r2SCAN+rVV10 predicts that an S atom (bonded to 3 O and C) of intact adsorbed MeSO3H on a-Al$_{2}$O$_{3}$ functionalized with OH at 7.2 groups/nm² (surface coverage 0.90 nm⁻²) (remark: one small patch, and a learned potential made the glass; the surface is metastable, as it has a lower form; at best metastable, as a reacted form is lower) has a length of the shortest sulfur–oxygen bond of 1.42 Å, a max. S-O bond distance of 1.53 Å, a length of the S–C bond of 1.75 Å and a height relative to the topmost heavy atom of the surface before adsorption of 1.2 Å.
r2SCAN+rVV10 gives an S atom (bonded to 3 O and C) of intact adsorbed MeSO3H on adsorbate-free Cu(111) (surface coverage 1.14 nm⁻²) a length of the shortest sulfur–oxygen bond of 1.42 Å, a max. S-O bond distance of 1.58 Å, a length of the S–C bond of 1.76 Å and a height relative to the topmost heavy atom of the surface before adsorption of 3.4 Å.
r2SCAN+rVV10 predicts that an S atom (in CH3O3S; bonded to 3 O and C) of the adsorbed product of the step OH* + MeSO3H → O3SMe* + H2O on amorphous SiO2 with 4.1 OH per nm² (coverage 0.69 per nm²) (remark: one small patch, and a learned potential made the glass; the surface is metastable, as it has a lower form; the product may have lower forms) has a length of the shortest sulfur–oxygen bond of 1.43 Å, a max. S-O bond distance of 1.58 Å, a length of the S–C bond of 1.76 Å and a height relative to the topmost heavy atom of the surface before adsorption of -0.2 Å.
r2SCAN+rVV10 gives an S atom (in CH3O3S; bonded to 3 O and C) of reacted MeSO3H (split into CH3O3S (on Ru) and H (on O)) on Ru(0001), with a quarter layer of O in hcp hollows (2×2) (coverage 0.99 per nm²) (remark: other products may be lower) a length of the shortest sulfur–oxygen bond of 1.47 Å, a max. S-O bond distance of 1.48 Å, a length of the S–C bond of 1.76 Å and a height relative to the topmost heavy atom of the surface before adsorption of 1.4 Å.
r2SCAN+rVV10 gives an S atom (in CH3O3S; bonded to 3 O and C) of reacted MeSO3H (split into CH3O3S (on Si) and H (on N)) on amorphous Si$_{3}$N$_{4}$ with NH$_{2}$ and NH surface densities of 4.3 and 4.3 nm⁻², respectively (surface coverage 0.86 nm⁻²) (remark: one small patch, and a learned potential made the glass; the surface is metastable, as it has a lower form; other products may be lower) a length of the shortest sulfur–oxygen bond of 1.43 Å, a max. S-O bond distance of 1.56 Å, a length of the S–C bond of 1.77 Å and a height relative to the topmost heavy atom of the surface before adsorption of 1.2 Å.
r2SCAN+rVV10 gives an S atom (in CH3O3S; bonded to 3 O and C) of reacted MeSO3H (split into CH3O3S (on Hf) and H (on O)) on hydroxylated m-HfO$_{2}$($\bar{1}$11) with terminal and bridging OH coverages of 2.3 and 2.3 nm⁻² (surface coverage 0.76 nm⁻²) (remark: other products may be lower) a length of the shortest sulfur–oxygen bond of 1.44 Å, a max. S-O bond distance of 1.50 Å, a length of the S–C bond of 1.76 Å and a height relative to the topmost heavy atom of the surface before adsorption of 1.2 Å.